crystal  system  functional  remark  result
amorphous In-Zn oxide (In:Zn = 1:1)  O atom (bonded to 4 In at 2.10 to 2.22 Å), defect-free, quenched sample 1  HSE06 on r2SCAN geometries  such values missed their lab check; a learned potential made the glass  C_Q(¹⁷O) -1.80 MHz
the gas-phase dissociation Ni(OAc)2⁻ → Ni(OAc) + OAc⁻  -  ωB97M-V//ωB97X-D3(BJ)  not checked against measurements  energy change on dissociation at 0 K 2.59 eV
anatase (titania)  Sb substituting for Ti  HSE06  this method missed its lab check  maximum stable charge state 1 e; minimum stable charge state 0.00 e
HgBr₂(s)  molecular crystal, space group Cmc21, 2 formula units per primitive cell  PBE0-D4//rev-vdW-DF2  the same calculation in rev-vdW-DF2 missed its lab check on differences between like compounds; melting and decomposition are ignored  log10 VP (Pa, 25 °C) -1.8; log10 VP (Pa, 75 °C) 0.3; log10 VP (Pa, 125 °C) 1.9; log10 VP (Pa, 175 °C) 3.1; equilibrium sublimation temperature at p = 1 Torr 407 K
gaseous AuCl⁺  doublet, cation of: gold monochloride  ωB97X-D3(BJ)  -  interatomic distance d(Au-Cl) 2.241 Å
ZrO₂ + 18.8 at.% Al (cation basis), orthorhombic Pbca, antipolar, with 4.69% of O sites empty to balance the dopant charge  relaxed lattice parameters and positions (zero stress), one Zr₂₆Al₆O₆₁ SQS, no configurational averaging  HSE06 on r2SCAN+rVV10 geometries  not checked against measurements; the polar phase is strongly distorted  relative energy (polar Pca2_1 phase = 0) -2.5 meV per formula unit
low-density amorphous InGaZnO₄ (5.24 g/cm³)  H atom (neighbours Zn at 1.61 Å (which has 3 O); nearest O at 2.89 and 2.90 Å) at an O vacancy holding two H (charge 0; as two H on metals; the missing O was bonded to 2 Ga and 2 Zn; nearest metals Ga at 1.8 Å, Zn at 2.1 Å, Ga at 2.7 Å, Zn at 2.7 Å and Zn at 3.6 Å)  HSE06 on r2SCAN geometries  such values missed their lab check, which had only other elements; a learned potential made the glass; includes a lasting rearrangement of the glass  ²H QCC (C_Q) 0.062 MHz; quadrupolar asymmetry parameter ηQ 0.05
gas-phase dissociative electron attachment e⁻ + AlCl2(NHMe) → AlCl(NHMe) + Cl⁻  -  B2GP-PLYP-D3(BJ)//ωB97X-D3(BJ)  not checked against measurements  thermodynamic threshold energy at 0 K 1.53 eV
RuF₄/Al-terminated RuAl(100) with an C precoverage of 7.4 nm⁻²  simulation cell of 1.07 nm² in the surface plane  RPBE//rev-vdW-DF2  the same calculation in rev-vdW-DF2 missed its lab check on clean surfaces; the surface itself rearranges; the layer rearranges into a lower form than its reference; the layer has a lower arrangement that the search missed; the search may have missed a lower arrangement of the layer  adsorption energy ΔE_ads (exothermic negative) -5.42 eV; shift in adsorption energy vs. the clean surface (positive if weaker) 1.72 eV
the aqueous cleavage of the Ge-F bond of [GeF5-F]²⁻ by water (helped by HF)  3 further explicit waters, etchant at 1 mol/L, dissociative path  r2SCAN-D4/SMD//B3LYP-D4  this method missed its lab check; the change with temperature is unreliable; continuum solvation is poor at so high a charge  log10 k (Eyring, per bond, k in s⁻¹, 80 °C, 1 M etchant) 0.1
Co solute at the (10-11)[1-210] STGB in hcp Ru  areal solute density 1.52 atoms/nm²  PBEsol  the same calculation in r2SCAN missed its lab check  segregation energy at the most stable site, relative to the most stable site in bulk Ru (negative = bound) -0.44 eV
amorphous InGaZnO_x (In/Ga/Zn molar ratio 1/3/2)  O atom (neighbours Zn at 1.91 Å (which has 4 O), Zn at 1.93 Å (4 O), Zn at 2.01 Å (4 O), Ga at 2.23 Å (5 O)), defect-free, melt-quenched sample 5  r2SCAN  not checked against measurements; a learned potential made the glass  O 1s XPS binding energy shift (initial-state approximation) referenced to the mean of all O sites in the defect-free film -0.32 eV